Simulation summary

trigonal PdAuSn2 in P-3m1, (11-20)-oriented surface, 4.2 Å slab by GGA-PBEsol → surface energy per unit area 0.84 J m⁻²
WMoSi4 in Imma, Ga substituting for Si (next to 3 Mo, 5 Si and 2 W), 1 in 24 by r2SCAN meta-GGA (remark: doubtful) → N(E) within ~0.4 eV of EF 0.133 states/eV per atom
CsRbGa2S4 in C2, neutral Rb vacancy, 32-atom cell, from the pure elements by GGA-PBE → defect formation energy 3.47 eV
tetragonal ordered AgBr0.5Cl0.5 in P4/mmm by GGA-PBE → ε(0) 19.5
Pt4GeSi in Cmmm, neutral Si-on-Ge antisite, 24-atom cell, from the pure elements by GGA-PBE → defect formation energy -1.02 eV
Bi2O2Se in I4/mmm, (100) surface, 7.7 Å film by GGA-PBEsol → average nearest-neighbor distance 2.311 Å, film thickness (nucleus to nucleus) 6.049 Å, shortest interatomic distance d_min 2.092 Å
YSc2In2N5 in Imm2, (010) surface, 4.6 Å film by r2SCAN meta-GGA → VBM depth below vacuum 4.02 eV
HfSn3Se8 in P-3m1, sheet, 2 layers by PBE+D3(BJ) → VBM depth below vacuum 5.96 eV
hexagonal WCu5 in P6322, (10-10)-oriented surface, 3.9 Å slab by GGA-PBE → electron work function 4.13 eV
vacancy-ordered double perovskite Rb2SnBr6 in Fm-3m, (111) surface, 6.4 Å film by GGA-PBEsol (remark: doubtful: it includes the strain energy of another functional's geometry) → surface energy per unit area 0.11 J m⁻²
tetragonal ordered HgSe0.8Te0.2 in I-4m2, (100)-oriented surface, 4.4 Å slab by r2SCAN meta-GGA → VBM depth below vacuum 5.39 eV
orthorhombic Ta2F in Fmmm, neutral F-site vacancy (V_F), 36 atoms per supercell by r2SCAN+rVV10 → N(E) within ~0.4 eV of EF 0.657 states/eV per atom
PtCuSn2 in P-3m1, (10-10) surface, 14.1 Å film by PET-MAD-S 1.6 (machine-learned potential) → surface energy per unit area 0.95 J m⁻²
tetragonal SrCaTi2O6 in I-42m, (100)-oriented surface, 10.8 Å slab by GGA-PBEsol → VBM depth below vacuum 6.32 eV
BiSbSe2Te, 2D sheet by PET-MAD-S 1.6 (machine-learned potential) → E_f -0.26 eV atom⁻¹
triclinic SbTiNbO6 in P-1 by LAK → calculated widest gap in the density of states around EF 2.619 eV, calculated energy gap between occupied and unoccupied states 2.619 eV
rhombohedral Pb4S2SeTe in R3m, (11-20)-oriented surface, 8.8 Å slab by BLYP → VBM depth below vacuum 4.35 eV
ilmenite-type magnesium titanate, (11-20)-oriented surface, 7.6 Å slab by PET-OMAD-S (machine-learned potential) → surface energy per unit area 1.41 J m⁻²
tetragonal ordered CdTe0.5S0.5 in P-4m2 by Stillinger-Weber (force field) → Hill shear modulus 26.37 GPa, E_Hill 67.06 GPa, excess enthalpy over a mechanical mixture of F-43m CdTe and F-43m CdS 37.15 meV/atom, Poisson's ratio (Voigt–Reuss–Hill average) 0.272, longitudinal wave speed cL in a polycrystal 3.917 km/s, speed of sound (shear waves, polycrystal) 2.194 km/s
rhombohedral aluminium fluoride, neutral H in an interstitial position (H_i), 32 atoms per supercell by GGA-PBEsol → total spin moment per cell 1 μB, highest spin moment of any atom 0.378 μB
orthorhombic SrZrGaSb in Amm2, (010)-oriented surface, 4.2 Å slab by PET-MAD-S 1.6 (machine-learned potential) → surface energy per unit area 1.22 J m⁻²
ZnSiAsBi in R3m by GGA-PBE → N(E) within ~0.4 eV of EF 0.072 states/eV per atom
KYF4 in R-3m, (11-20) surface, 4.0 Å film by GGA-PBE → average nearest-neighbor distance 2.231 Å, film thickness (nucleus to nucleus) 2.599 Å, shortest interatomic distance d_min 2.133 Å
monoclinic ordered In0.75Ga0.25Se in Pm by SevenNet-0+D3(BJ) (machine-learned potential) → E_f -0.51 eV atom⁻¹
KInSn in F-43m, Hg substituting for In, 1 in 8 by GGA-PBEsol (remark: doubtful) → N(E) within ~0.4 eV of EF 0.226 states/eV per atom
Si3H, 2D sheet, fluorine replacing the outermost hydrogen by r2SCAN meta-GGA → electron affinity χ 5.82 eV
W2Mo5 in C2/m by EAM (force field) → softest optical mode frequency at q = 0 (negative if unstable) 137.2 cm^-1
VFeSb in F-43m, (110) surface, 10.1 Å film by r2SCAN meta-GGA (remark: doubtful: the gap is so narrow that the bands may be crossed or inverted) → calculated direct gap Eg,dir 0.266 eV
orthorhombic InGa3As2Sb2 in Fmm2 by GGA-PBE → average distance d_avg from Ga to the 4 nearest atoms 2.603 Å
rhombohedral ScAlAs2 in R-3m, (11-20)-oriented surface, 5.7 Å slab by GGA-PBE → surface energy per unit area 1.05 J m⁻²
orthorhombic InBAsP in Pmn21 by HSE06@PBE → calculated direct gap Eg,dir 0.823 eV
trigonal ordered Sn0.5Ge0.5 in P3m1 by r2SCAN meta-GGA → length of lattice vector a 4.333 Å, unit-cell parameter c 10.71 Å